First-principles data

crystal & case & functional & remark & infrared intensity (per cell, field normal to the surface) [km/mol] \\
\hline
α-cristobalite SiO2(101) with 4.9 single silanols per nm² & band of the O-H stretch of OH bonded to Hf and Si (one mode per cell) at the reacting site before the step Hf-O-H* + Zr(NMe2)4 → Hf-O-Zr(NMe2)3* + HNMe2 (earlier: HfCl4 binds at O-H and loses Cl as HCl, then H2O replaces the grafted group's Cl with OH, releasing HCl (three times)), 1.6 nm² cell & rev-vdW-DF2 & not checked against measurements & 14 \\